Calculated properties

Compound	Space group	System	Method	Remark	Result
clean aluminum (111) surface	-	ordered monolayer of the carboxylic acid C13H23F3O2 (R-COOH → RCOO* + ½ H2, R = 12,12,12-trifluorododecyl), 3.63 molecules/nm², 1 per cell	r²SCAN+rVV10 on rev-vdW-DF2 geometries	not checked against measurements; a thicker slab binds a little more weakly	reaction energy per molecule (from the uncoated surface and the gas, negative if favourable) -2.76 eV
reaction Ni(Me-amd)2* → Ni(Me-amd)* + Me-amd* on Al-terminated Ni2Al3(10-11)	-	Me-amd: N,N'-dimethylacetamidinate	harmonic transition-state theory on r²SCAN+rVV10//rev-vdW-DF2	the same calculation in rev-vdW-DF2 missed its lab check on barriers; no saddle, as the path falls straight to the products	log10 of the forward rate constant in s⁻¹ (200 °C) 11.4; log10 of the forward rate constant in s⁻¹ (300 °C) 11.6; log10 of the forward rate constant in s⁻¹ (400 °C) 11.7; log10 of the backward rate constant in s⁻¹ (300 °C, per site at unit coverages) 1.4; log10 of the reaction probability per collision from the gas (300 °C) 0.0
fluorinated w-ZnO(101̄0) (11.9 F/nm²)	-	ligand transfer F* + Sn(CH3)4 → CH3* + SnF(CH3)3, which hands CH3 to a top Zn atom (originally bonded to 4 F and 1 O), in-plane supercell area: 1.34 nm2	RPBE//r²SCAN+rVV10	not checked against measurements; the surface is metastable, as it has a lower form	adsorption energy before reaction (negative if bound) 0.49 eV; reaction energy (from the separated reactants to the separated products) 0.55 eV; reaction energy (from the separated reactants to the adsorbed products, before desorption) 0.69 eV; desorption energy of the gaseous product -0.14 eV; reaction energy (from the separated reactants to the separated products, in the surface's lowest form found) 0.11 eV
in-plane diffusion of the B interstitial within the (131) twin boundary in C54 TiSi₂	-	axes ordered a < b < c	DFT (r2SCAN)	not checked against measurements	segregation energy from the same defect in bulk TiSi2 (negative if bound) -0.32 eV
gaseous WO2Br	-	name: bromodioxotungsten	binary-encounter-Bethe (BEB) theory on G0W0 levels//ωB97X-D3(BJ)	not checked against measurements	total electron-impact ionization cross section at 70 eV 11.2 Å²; total electron-impact ionization cross section at 100 eV 11.1 Å²; total electron-impact ionization cross section at 200 eV 9.11 Å²; total electron-impact ionization cross section at 500 eV 5.49 Å²; total electron-impact ionization cross section at 1000 eV 3.36 Å²
wurtzite GaN	-	N–Al defect pair (Nᵢ–Al_Ga), charge +2, C1 symmetry, local vibrational mode: the 4th highest of 8, in a phonon gap	DFT (r2SCAN)	its lab check passed, but had no case like this	harmonic wavenumber 520 cm-1; harmonic wavenumber (¹⁵N in place of ¹⁴N at the defect's N) 519 cm-1; harmonic wavenumber (¹⁵N in place of ¹⁴N at a nearby N) 515 cm-1
gaseous TiCl2(OMe)2	-	name: dichlorodimethoxotitanium	CCSD(T)//ωB97X-D3(BJ)	not checked against measurements	vertical ionization energy 10.80 eV; adiabatic ionization energy 10.12 eV; vertical electron affinity 0.70 eV; adiabatic electron affinity 1.47 eV
amorphous 5:1:6 indium-gallium-zinc oxide	-	In atom (bonded to 6 O; 2.62 Å from the defect) at interstitial H (charge -1; as a hydroxyl; nearest metals Zn at 2.4 Å, Zn at 2.4 Å, In at 2.6 Å, In at 2.7 Å and Ga at 3.1 Å)	DFT (r2SCAN)	such values missed their lab check, which had only other elements; a learned potential made the glass; it may ionize in a larger cell; metals trap two of the electrons, and in HSE06 such forms are almost never as stable as charge +1	quadrupole coupling C_Q of ¹¹⁵In -215 MHz; field-gradient asymmetry η 0.66
wurtzite BeO	P63mc	Au on Be's site, in the growth that favours it most, with chemical potentials relative to the elements of 0 eV for Au and -4.85 eV for Be	r²SCAN with HSE06 band edges	not converged with the cell's size; not checked against measurements	formation energy with Fermi level at valence band top (charge +1) 3.55 eV; formation energy with Fermi level at valence band top (charge 0) 6.25 eV; formation energy with Fermi level at valence band top (charge -1) 9.86 eV; formation energy with Fermi level at valence band top (charge -2) 17.83 eV; formation energy with Fermi level in mid gap 5.08 eV
InGaZnO₄ (amorphous, surface OH: 6.9 nm⁻²)	-	band of the O-H stretch of OH bonded to Ga and Hf (one mode per cell) at the reacting site after the step O-H* + HfCl4 → O-HfCl3* + HCl, slab model with a cell area of 1.2 nm²	rev-vdW-DF2	one small patch, and a learned potential made the glass; the product may have lower forms	mean length of the stretching bonds 0.976 Å
V_Ga + 3 H near the Al₂SiO₅/GaN(0001) interface	-	3.5 Å deep in GaN, interface 1, Ga-face (0001) GaN/Al₂SiO₅	HISS	one site in one model; the defect moves or rebonds away from this site; includes a wider rearrangement of the stack; not checked against measurements	binding energy (positive if bound) relative to 3 free H atoms (Fermi level at mid-gap of GaN) 13.54 eV
corundum (Al₂O₃)	-	Ta interstitial (Taᵢ), charge +2, spin 1/2, about Ci symmetry, nucleus: Al with 6 O at 1.80 to 2.01 Å, 2.9 Å from the atom with the most spin, mean of 2 alike	r²SCAN on HSE06 geometries	this charge is never the stable one; the isotropic part lacks core polarization	isotropic ²⁷Al hyperfine coupling a 8.92 MHz; axial ²⁷Al hyperfine coupling b (A∥ = a + 2b) 0.54 MHz
α-cristobalite SiO2(101) with 4.9 single silanols per nm²	-	reaction O-AlEt2* + O3 → O-AlEt(CH2CH2-OOOH)* (oxidant's insertion; following O-H* + AlEt3 → O-AlEt2* + C2H6; the grafted Al is bonded to one O and one OH of the surface), 1.63 nm² cell	r²SCAN+rVV10	a structure isn't fully relaxed; an electron probably moves on adsorption; its electronic state is in doubt; the surface has already gained unpaired spins	zero-point correction to the activation barrier (from the adsorbed state) -0.09 eV; zero-point correction to the adsorption energy before reaction -0.02 eV
HCl-mediated Al–Sb bond scission in the AlSb model cluster AlCl₂(H₂O)-SbH₂ in water	-	3 extra explicit H2O, [preassociated etchant] = 1 M, direct route, no adduct	ωB97M-V/SMD//B3LYP-D4	this method missed its lab check; the metal has fewer neighbors than in many solids, so may react far more easily than its film; the metal may hold too few waters; ωB97M-V's barriers on metals are below measured ones	Gibbs energy barrier at 25 °C (largest rise from the reactants or any minimum reached first) 62.9 kJ/mol; log10 of the Eyring rate per bond in s⁻¹ (25 °C, 1 mol/L of preassociated etchant) 1.8
amorphous 1:4:1 indium-gallium-zinc oxide	-	O atom (bonded to 1 In, 1 Ga and 1 Zn; 3.86 Å from the defect) at interstitial H (charge -1; as a hydroxyl; nearest metals Ga at 2.5 Å, In at 2.7 Å, In at 2.8 Å, In at 3.2 Å and Ga at 3.2 Å)	DFT (r2SCAN)	not checked against measurements; a learned potential made the glass; metals trap two of the electrons, and in HSE06 such forms are almost never as stable as charge +1; without the cell's charged background, about 0.2 eV higher per unit of positive charge; with the core hole its sign may differ	initial-state O 1s binding-energy shift (relative to its element's mean in the defect-free film) -0.24 eV; initial-state O 1s binding-energy shift (relative to the same atom without the defect) -0.07 eV
glassy ZrSiO₄	-	one H2O molecule, guest in the most stable position of one cell, its centre 1.96 Å from the nearest atom of the empty glass, nearest guest–host pair H–O at 1.60 Å	r²SCAN on r²SCAN+rVV10 geometries	not checked against measurements; a learned potential made the glass; bonds of the glass change; for the intact gas, which may also react with the glass	solution energy (from the free gas, negative if bound) -1.15 eV
reaction Ru(PhEt)(chd)* → Ru(PhEt)* + chd* on Ru(10-15) precovered with 5.9 O per nm²	-	1.69 nm² cell, PhEt: ethylbenzene, chd: 1,3-cyclohexadiene	r²SCAN+rVV10//rev-vdW-DF2	the same calculation in rev-vdW-DF2 missed its lab check on clean surfaces' barriers; a bond is so stretched that an adsorbate may be little more than its pieces; the layer rearranges into a higher form than its reference, and a lower one may exist; the barrier may be far too high, as the path may not begin at the reactant's lowest pose; the search may have missed a lower arrangement of the layer; only an estimate, as no saddle converged	activation barrier from the adsorbed reactant 1.05 eV
amorphous GaZnO_x (Ga/Zn = 1/5)	-	Zn atom (bonded to 4 O; 3.69 Å from the defect) at an O vacancy (charge 0; the missing O was bonded to 1 Ga and 3 Zn; nearest metals Ga at 1.4 Å, Zn at 1.7 Å, Zn at 2.0 Å, Zn at 2.3 Å and Zn at 3.4 Å)	LAK on r²SCAN geometries	such values missed their lab check; a learned potential made the glass	quadrupole coupling C_Q of ⁶⁷Zn 22.1 MHz
bare Pd(111) surface	-	Ga atom (in CH3Ga; bonded to C, and to 3 Pd of the surface) of reacted GaMe3 (split into CH3Ga (on Pd) and 2 × CH3 (on Pd)), surface concentration Γ = 0.95 nm⁻²	PBEsol ΔSCF on r²SCAN+rVV10 geometries	its lab check passed, but had no case like this; its calibration, in a metal, may not carry over; other products may be lower	core-level Ga 2p3/2 binding energy (from the Fermi level, calibrated to one measured line) 1116.19 eV
bixbyite In₂O₃	-	Ga–C defect pair (Ga_In–C_O), charge +3, spin 1/2, on the In site with 6 O at a mean 2.19 Å, about C1 symmetry, nucleus: In with 5 O at 2.08 to 2.19 Å, 4.11 Å from the atom with the most spin	DD-PBE0 on HSE06 geometries	probably depends on the cell's size; the isotropic part lacks core polarization	isotropic ¹¹⁵In hyperfine coupling a 599 MHz; axial ¹¹⁵In hyperfine coupling b (A∥ = a + 2b) 9.78 MHz
hydroxylated anatase TiO2(001), with 4.7 terminal OH per nm²	-	surface O atom (bonded to 2 Ti, and to Ti of the adsorbate; 1.1 Å below the adsorbate-free surface's top heavy atom) beside the adsorbed product of the step O-TiBr3* + H2O → O-TiBr2(OH)* + HBr (earlier: TiBr4 binds at O-H and loses Br as HBr), coverage 0.78 per nm²	r²SCAN on r²SCAN+rVV10 geometries	the real surface's full reconstruction is left out; the product may have lower forms	Bader charge of O (ground state) -1.15 e; Bader charge of O (with the core hole, counting its charge) -0.75 e
NiAl3	Pnma	cementite-type structure, axes c < a < b, in shear on (010) along [001], other stresses relaxed	RPBE	the same calculation in r2SCAN missed its lab check	ideal shear strength (first peak of the true stress) 7.79 GPa
lone Bi adatom at a square-microfaceted A step on Au(111)	-	-	transition-state theory on RPBE with r²SCAN+rVV10's prefactor	the same calculation in r2SCAN+rVV10 missed its lab check on barriers	rate per path of hopping on the terrace (25 °C) 1.6e+10 s⁻¹; rate per path of hopping on the terrace (100 °C) 4.1e+10 s⁻¹
interstitial oxygen near the 4H-SiC(11̄00)/SiO₂ interface	-	0.1 Å into the amorphous SiO2 from interface 2, bonded to 1 C + 2 Si at charge +2, bonded to 2 Si at charge -2, Fermi level at the VBM of 4H-SiC, against O2 molecules	hybrid DFT (HSE06)	one site in one model; its rebonding leaves an atom further out short of a bond; its depth differs with its charge; not checked against measurements	formation energy (charge -1) 2.12 eV; formation energy (charge -2) 4.28 eV